Q: What does CHGNet 0.3.0 (machine-learned potential) give for Ti3MoRu3Co [P4mm]?
A: The Voigt–Reuss–Hill shear modulus is 23.15 GPa, the Young's modulus (Voigt–Reuss–Hill average) is 66.77 GPa, the c11 is 226.0 GPa, the c12 is 192.4 GPa, the c13 is 173.4 GPa and the c33 is 205.9 GPa.

Q: What does DFT-r2SCAN give for tetragonal Rb2NaAuH6 [I4/mmm, tetragonal]?
A: The Voigt–Reuss–Hill shear modulus is 10.11 GPa, the Young's modulus (Voigt–Reuss–Hill average) is 24.52 GPa, the c11 is 31.35 GPa, the c12 is 11.89 GPa and the c13 is 6.59 GPa.

Task: estimate the DFT-r2SCAN result for monoclinic lead titanate [P2_1/m, monoclinic].
Answer: Voigt–Reuss–Hill shear modulus 34.95 GPa, Young's modulus (Voigt–Reuss–Hill average) 86.13 GPa, Poisson's ratio (Hill) 0.232, polycrystalline longitudinal sound velocity 3.906 km/s and transverse acoustic velocity v_T in polycrystalline form 2.307 km/s
Measurements on PbTiO3 (P4mm) find a Young's modulus of 81 GPa (298 K). Measurements on PbTiO3 (tetragonal perovskite, P4mm) find a Poisson's ratio of 0.2.

Q: What does CHGNet 0.3.0 (machine-learned potential) give for lonsdaleite (carbon)?
A: The Voigt–Reuss–Hill shear modulus is 202.9 GPa, the Young's modulus (Voigt–Reuss–Hill average) is 508.4 GPa, the c11 is 640.9 GPa, the c12 is 234.4 GPa, the c13 is 136.6 GPa and the c33 is 788.5 GPa.
Measurements on C (diamond, Fd-3m) find a shear modulus of 535 GPa (Voigt-Reuss-Hill average) and a Young's modulus of 1141 GPa (indenter tip).

Q: What does PET-OMat-S (machine-learned potential) give for monoclinic Pd2In [C2/m, monoclinic]?
A: The Voigt–Reuss–Hill shear modulus is 41.79 GPa, the Young's modulus (Voigt–Reuss–Hill average) is 113.0 GPa, the Poisson's ratio (Hill) is 0.352, the polycrystalline longitudinal sound velocity is 4.142 km/s, the transverse acoustic velocity v_T in polycrystalline form is 1.979 km/s and the Debye temperature from elastic constants is 257.7 K.

Task: estimate the Stillinger-Weber (force field) result for trigonal CdHgSTe [P3m1, trigonal].
Answer: Voigt–Reuss–Hill shear modulus 21.07 GPa, Young's modulus (Voigt–Reuss–Hill average) 55.12 GPa, c11 70.67 GPa, c12 31.49 GPa, c13 34.74 GPa and c33 91.51 GPa

Task: estimate the SevenNet-0 (machine-learned potential) result for Cu2HgSnSeTe3 [Cm].
Answer: Voigt–Reuss–Hill shear modulus 10.43 GPa, Young's modulus (Voigt–Reuss–Hill average) 29.07 GPa, Poisson's ratio (Hill) 0.394, polycrystalline longitudinal sound velocity 3.068 km/s, transverse acoustic velocity v_T in polycrystalline form 1.284 km/s and Debye temperature from elastic constants 139.4 K

Task: estimate the PET-MAD-S 1.6 (machine-learned potential) result for tetragonal Ba4SnBr10 [I4/m, tetragonal].
Answer: Voigt–Reuss–Hill shear modulus 9.91 GPa, Young's modulus (Voigt–Reuss–Hill average) 26.65 GPa, c11 48.32 GPa, c12 20.33 GPa, c13 16.99 GPa and c33 52.25 GPa

Task: estimate the MACE-MPA-0 (machine-learned potential) result for orthorhombic Mg2AlSi2 [Immm, orthorhombic].
Answer: Voigt–Reuss–Hill shear modulus 17.44 GPa, Young's modulus (Voigt–Reuss–Hill average) 47.50 GPa, Poisson's ratio (Hill) 0.361, polycrystalline longitudinal sound velocity 5.828 km/s, transverse acoustic velocity v_T in polycrystalline form 2.714 km/s and Debye temperature from elastic constants 344.2 K

Q: What does PET-MAD-S 1.6 (machine-learned potential) give for SrCa2MoN4 [Pmn21]?
A: The Voigt–Reuss–Hill shear modulus is 27.01 GPa, the Young's modulus (Voigt–Reuss–Hill average) is 72.78 GPa, the Poisson's ratio (Hill) is 0.347, the polycrystalline longitudinal sound velocity is 5.508 km/s, the transverse acoustic velocity v_T in polycrystalline form is 2.663 km/s and the Debye temperature from elastic constants is 343.7 K.

Task: estimate the SevenNet-0 (machine-learned potential) result for rhombohedral BaNiSe2O8 [R-3, rhombohedral].
Answer: Voigt–Reuss–Hill shear modulus 23.88 GPa, Young's modulus (Voigt–Reuss–Hill average) 61.35 GPa, c11 98.01 GPa, c12 38.78 GPa, c13 30.81 GPa and c33 53.45 GPa

Q: What does PET-OMAD-S+D3(BJ) (machine-learned potential) give for monoclinic K2Li2HfS4 [C2/m, monoclinic]?
A: The Voigt–Reuss–Hill shear modulus is 29.71 GPa, the Young's modulus (Voigt–Reuss–Hill average) is 73.03 GPa, the Poisson's ratio (Hill) is 0.229, the polycrystalline longitudinal sound velocity is 4.748 km/s, the transverse acoustic velocity v_T in polycrystalline form is 2.815 km/s and the Debye temperature from elastic constants is 344.1 K.

Q: What does PET-OMat-S (machine-learned potential) give for NbB [Pnma]?
A: The Voigt–Reuss–Hill shear modulus is 189.3 GPa, the Young's modulus (Voigt–Reuss–Hill average) is 457.6 GPa, the Poisson's ratio (Hill) is 0.209, the polycrystalline longitudinal sound velocity is 8.315 km/s, the transverse acoustic velocity v_T in polycrystalline form is 5.045 km/s and the Debye temperature from elastic constants is 733.6 K.
Experimentally, NbB (Cmcm) has a Debye temperature of 566 K (calorimetric, traces of Nb3B2, low-temperature specific heat).

Q: What does PET-MAD-S 1.6 (machine-learned potential) give for orthorhombic W3MoSi2 [Fmm2, orthorhombic]?
A: The Voigt–Reuss–Hill shear modulus is 129.6 GPa, the Young's modulus (Voigt–Reuss–Hill average) is 330.1 GPa, the Poisson's ratio (Hill) is 0.274, the polycrystalline longitudinal sound velocity is 5.539 km/s, the transverse acoustic velocity v_T in polycrystalline form is 3.092 km/s and the Debye temperature from elastic constants is 421.6 K.

Q: What does SevenNet-0 (machine-learned potential) give for tetragonal Hf4NiAs [P4/mcc, tetragonal]?
A: The Voigt–Reuss–Hill shear modulus is 37.19 GPa, the Young's modulus (Voigt–Reuss–Hill average) is 102.6 GPa, the c11 is 174.2 GPa, the c12 is 127.0 GPa, the c13 is 112.1 GPa and the c33 is 238.3 GPa.

Q: What does DFT-PBEsol give for Pb4Sn2Se5Te [P3m1]?
A: The Voigt–Reuss–Hill shear modulus is 29.71 GPa, the Young's modulus (Voigt–Reuss–Hill average) is 74.70 GPa, the c11 is 89.37 GPa, the c12 is 24.77 GPa, the c13 is 39.81 GPa and the c33 is 73.68 GPa.

Q: What does PET-OMat-S (machine-learned potential) give for tetragonal Sc2MnPt9 [I4/mmm, tetragonal] (I4/mmm order with 67% unlike pairs) (remark: not the ground state)?
A: The Voigt–Reuss–Hill shear modulus is 77.21 GPa, the Young's modulus (Voigt–Reuss–Hill average) is 200.0 GPa, the maximum zone-centre vibrational frequency of the computational cell is 266.5 cm^-1, the energy relative to the P4/mmm ordering is 11.82 meV/atom, the Poisson's ratio (Hill) is 0.295 and the polycrystalline longitudinal sound velocity is 3.987 km/s.

Q: What does MACE-MPA-0 (machine-learned potential) give for Ca2CdO3 [P-3m1] (on the lattice of Ca2MgO3)?
A: The Voigt–Reuss–Hill shear modulus is 79.35 GPa, the Young's modulus (Voigt–Reuss–Hill average) is 207.0 GPa, the c11 is 283.6 GPa, the c12 is 120.8 GPa, the c13 is 127.0 GPa and the c33 is 268.1 GPa.

Task: estimate the SevenNet-0 (machine-learned potential) result for orthorhombic SrZn2O3 [Immm, orthorhombic].
Answer: Voigt–Reuss–Hill shear modulus 47.94 GPa, Young's modulus (Voigt–Reuss–Hill average) 126.3 GPa, Poisson's ratio (Hill) 0.317, polycrystalline longitudinal sound velocity 5.568 km/s, transverse acoustic velocity v_T in polycrystalline form 2.880 km/s and Debye temperature from elastic constants 410.8 K

Task: estimate the AM05 result for cubic TiPtPb [F-43m, cubic] (on the lattice of HfPtPb).
Answer: Voigt–Reuss–Hill shear modulus 37.59 GPa, Young's modulus (Voigt–Reuss–Hill average) 99.82 GPa, c11 146.0 GPa, c12 71.89 GPa and c44 37.94 GPa

Q: What does PET-OMAD-S (machine-learned potential) give for tetragonal MgLi2SiSe4 [I-42m, tetragonal]?
A: The Voigt–Reuss–Hill shear modulus is 14.68 GPa, the Young's modulus (Voigt–Reuss–Hill average) is 38.90 GPa, the c11 is 55.26 GPa, the c12 is 35.56 GPa, the c13 is 27.63 GPa and the c33 is 45.71 GPa.

Task: estimate the DFT-PBEsol result for tetragonal lithium thiophosphate [I-42m, tetragonal].
Answer: Voigt–Reuss–Hill shear modulus 12.53 GPa, Young's modulus (Voigt–Reuss–Hill average) 33.57 GPa, c11 50.73 GPa, c12 25.04 GPa and c13 30.88 GPa
Experimentally, Li3PS4 (amorphous) has a Young's modulus of 17 GPa (75Li2S-25P2S5 glass, approximate, compression stress-strain curve).

Q: What does MACE-MPA-0 (machine-learned potential) give for orthorhombic yttrium orthoferrite [Imma, orthorhombic]?
A: The Voigt–Reuss–Hill shear modulus is 60.77 GPa, the Young's modulus (Voigt–Reuss–Hill average) is 161.7 GPa, the E − E(R-3c) is -14.11 meV/atom, the Poisson's ratio (Hill) is 0.331, the polycrystalline longitudinal sound velocity is 6.699 km/s and the transverse acoustic velocity v_T in polycrystalline form is 3.369 km/s.
As measured, YFeO3 (Pnma) has a longitudinal speed of sound of 6.9 km/s (single crystal) and a transverse speed of sound of 4.1 km/s (single crystal, 298 K).

Q: What does PET-OMAD-S (machine-learned potential) give for tetragonal Zr4NbN4 [I4/m, tetragonal]?
A: The Voigt–Reuss–Hill shear modulus is 102.1 GPa, the Young's modulus (Voigt–Reuss–Hill average) is 263.6 GPa, the c11 is 378.3 GPa, the c12 is 158.0 GPa, the c13 is 99.05 GPa and the c33 is 424.6 GPa.